Computed values

Q: What does r2SCANh give for MgSn4S2Te3 in I4/mmm?
A: The calculated band gap Eg is 0.4 eV.

Q: What does HSE06 hybrid DFT give for a sheet of InB3N2P2?
A: The mean nearest-neighbour distance is 1.649 Å, the thickness excluding van der Waals radii is 3.766 Å, the lattice constant a is 3.112 Å, the unit-cell parameter b is 5.344 Å and the avg. NN distance at the In site (2 neighbors) is 2.044 Å.

Q: What does AK13 give for BeZn3S4 in P-43m?
A: The average electron effective mass is 0.36 mₑ.

Task: estimate the r2SCAN meta-GGA result for InGa3N4 in #160 (+3% shear strain between [0001] and [1-100]).
Answer: hole eff. mass (directional harmonic avg.) 0.397 mₑ, energy relative to the unstrained structure 2.629 meV/atom and shear stress 2.270 GPa